Pt$_5$Ga$_3$ in Cmmm; DFT (r2SCAN); E$_f$ -0.58 eV atom⁻¹
gamma-selenium dioxide; r2SCAN+rVV10; highest Γ-point phonon frequency without LO–TO splitting 933 cm⁻¹; frequency of the most intense Raman mode in the 120–400 cm⁻¹ range 257 cm⁻¹; scattering efficiency S of the strongest band at Raman shifts from 120 to 400 cm⁻¹ 277.0 10⁻⁹ per cm and steradian; area of the most intense Raman band in the 120–400 cm⁻¹ range as a percentage of the full-spectrum area 10 %; total Raman efficiency S$_{tot}$ in the 120–400 cm⁻¹ window without LO lines 1270.7 10⁻⁹ per cm and steradian
Fe$_7$TaO$_{12}$ in P1; DFT (r2SCAN); theoretical density 6.11 g/cm^3; energy relative to competing phases 32 meV per atom; atomization energy per atom 5.60 eV atom⁻¹
ordered CdSe$_{0.75}$S$_{0.25}$(010) surface in Pmn2$_1$; DFT (r2SCAN); γ$_{surf}$ 0.34 J/m²
HBO$_2$ (metaboric acid) in P1; DFT (r2SCAN); highest piezoelectric coupling k² for thickness-longitudinal vibration 16.2 %; d$_{33}$,max 8.8 pC/N; maximum longitudinal piezoelectric constant e$_{33}$ 1.42 C/m²; maximum e$_{31}$,f 1.95 C/m²; g$_{33}$,max 132.3 mV m/N; (e$_{31}$,f²/ε)_max 58.0 GPa
Ca2CuTeO6 in P-1; r2SCAN+U; E$_f$ -2.13 eV atom⁻¹
BiRuO$_4$ in P2$_1$/c; r2SCAN+U (remark: without LO-TO splitting); highest optical phonon frequency at Γ 753 cm⁻¹
CdSn$_2$O$_5$(310) surface in C2/c; r2SCAN+rVV10; γ$_{surf}$ 1.46 J/m²
PbTi$_2$GeW$_2$O$_{12}$ in Pc; DFT (r2SCAN); B$_0$ 119 GPa
Zn$_4$AlAsS$_4$ in R3m, temperature: 300; Boltzmann equation in PET-MAD, on a structure that the potential relaxed and DFT didn't; mean lattice thermal conductivity κ$_L$ at room temperature (BTE, machine learning potential) 22.76 W/m-K; κ$_{ph}$ at room temperature along the most thermally conductive direction, from the BTE using a machine learning potential (MLP) 23.57 W/m-K; Boltzmann-transport lattice thermal conductivity κ$_l$ along the poorest-conducting direction at room temperature from a machine-learned force field 21.12 W/m-K; κ$_{ph}$ anisotropy ratio (max/min, 300 K, MLFF + BTE) 1.12; average isotopically pure lattice thermal conductivity at room temperature (BTE, machine-learning potential) 23.75 W/m-K; average phonon linewidth-to-frequency ratio at room temperature from the Boltzmann transport equation with a machine-learned interatomic potential 1.55 %
Bi(IO$_3$)(SeO$_3$) in P2$_1$/c, window: 700 1400; r2SCAN+rVV10; frequency of the most intense Raman mode in the 700–1400 cm⁻¹ range 775 cm⁻¹; scattering efficiency S of the strongest band at Raman shifts from 700 to 1400 cm⁻¹ 627.3 10⁻⁹ per cm and steradian; total Raman efficiency S$_{tot}$ in the 700–1400 cm⁻¹ window without LO lines 1332.8 10⁻⁹ per cm and steradian; area of the most intense Raman band in the 700–1400 cm⁻¹ range as a percentage of the full-spectrum area 19 %; highest Γ-point phonon frequency without LO–TO splitting 832 cm⁻¹
Cs$_9$In$_5$As$_8$ in Ccce; r2SCAN+rVV10; E$_f$ -0.59 eV atom⁻¹
InGaAl₂N₄ in P4̄m2; DFT (r2SCAN); r2SCAN electronic dielectric constant 5.22
LiSi$_2$As$_3$(100) surface in Cmc2$_1$; r2SCAN+rVV10; γ$_{surf}$ 0.68 J/m²
Lu2HfO5 in Cmcm, temperature: 300; Boltzmann equation in r2SCAN; directionally averaged lattice contribution to the thermal conductivity at room temperature (DFT, r2SCAN) 12.2 W/m-K; smallest principal value of the lattice thermal conductivity tensor at room temperature from the Boltzmann transport equation with r²SCAN 8.85 W/m-K; ratio of largest to smallest principal lattice thermal conductivity at room temperature from the phonon Boltzmann equation at the r²SCAN level 1.68; average frequency-normalised phonon linewidth at room temperature (Boltzmann transport, r2SCAN) 1.57 %; ratio of coherence conductivity κ$_c$ to total lattice thermal conductivity κ$_L$ at room temperature (BTE with the r2SCAN functional) 2.57 %
TlVTeO$_6$ in Cc; r2SCAN+U; computed VBM–CBM gap 2.29 eV
RhPd2Sn4 in R-3m; DFT (r2SCAN); computed VBM–CBM gap 0.00 eV
Ba(O2)3 in C2/c; DFT (r2SCAN); rigidity modulus 9 GPa; modulus of elasticity 25 GPa
Ta3Mo3N4 in Cm, (100) surface; DFT (r2SCAN); γ$_{surf}$ 1.40 J/m²
Mn$_2$PtO$_6$ in Pnnm; r2SCAN+U; net magnetic moment μ 0.00 μB per atom
(SOF3)(BF4) in P3m1; hybrid DFT (HSE06); computed VBM–CBM gap 6.19 eV
LiBa3CeMgCd4As7 in R3m, U: 5, valence: 4; r2SCAN+U, with Ce⁴⁺ and U = 5 eV; lowest-lying empty 4f level position calculated with r2SCAN + Hubbard U 0.30 eV
Rb$_4$O in Cmmm; optB86b-vdW; theoretical density 2.33 g/cm^3; energy relative to competing phases 18 meV per atom; DOS at the Fermi level 0.47 per eV per atom
SbTe in Fm-3m; r2SCAN+rVV10; mean atomic volume 30.8 A^3/atom
Li$_2$Cu$_6$Ti$_3$GeO$_{12}$ in P$\bar{1}$; r2SCAN+U; high-frequency dielectric constant 5.98; lowest zone-centre optical mode frequency 54 cm⁻¹; maximum zone-center phonon frequency with LO-TO splitting 779 cm⁻¹; static birefringence Δn(0) 1.66; ω$_{min}$ of the polar optical modes 126 cm⁻¹
Mg$_2$HgPo$_3$ in Fdd2; DFT (r2SCAN); B$_0$ 33 GPa
Sr$_2$Mg$_2$As$_3$ in C2/m; AMSET (on r2SCAN's bands); μ$_e$ in the photodiode 33.6 cm2/V·s; photodiode hole mobility μ$_h$ 31.0 cm2/V·s
Mg$_2$SiB$_2$ in P$\bar{6}$m2; DFT (r2SCAN); second-largest principal plasma energy ħω_p as a fraction of the largest 1; total solar absorptance of a smooth, flat surface 31 %; visible light transmission (VLT) at 10 nm film thickness 38 %; quasi-static Q$_{LSPR}$ (−ε$_1$/ε$_2$) at 633 nm 1.60; power reflection coefficient at 633 nm 74 %; difference in %R between polarizations (λ = 633 nm) 32 points
ZnCo2Se4 in C2/m, (101) surface, no spin; r2SCAN+rVV10; γ$_{surf}$ 0.52 J/m²
calcite-type AlBO3 in R-3c, temperature: 300; DFT (r2SCAN); largest eigenvalue of κ$_{lat}$ (r2SCAN, phonon BTE, T = 300 K) 45.20 W/m-K; isotopically pure average lattice thermal conductivity at room temperature (r2SCAN, BTE) 44.93 W/m-K; 4ph scattering rate Γ$_{4ph}$ normalised by the total rate for heat-carrying modes at room temperature (BTE with r2SCAN force constants) 3.3 %; r2SCAN BTE mean free path Λ$_{50}$ at 50% thermal conductivity accumulation at room temperature 36.5 nm; κ$_L$ along a at room temperature (BTE, r2SCAN) 45.20 W/m-K; r2SCAN lattice thermal conductivity κ$_L$ in the b direction at room temperature from the phonon Boltzmann equation 45.20 W/m-K
Mn3Te in Pmmn; DFT (r2SCAN); B$_0$ 23 GPa
PbSn$_3$O$_8$ in P2, wavelength: 355, thickness: 2000, diameter: 50, bias: 3, gap: HSE06, bands: semilocal, shift: 0.6; AMSET (on r2SCAN's bands) (remark: with an input set by hand); μ$_e$ in the photodiode 327.5 cm2/V·s; photodiode hole mobility μ$_h$ 2.4 cm2/V·s